Computed values

intermetallic Ag₂Ni₃Sn₂ (space group Cm), (010) face, 8.0 Å film by r²SCAN+rVV10 -> density of states within about 0.2 eV of the Fermi energy 0.585 states/eV per atom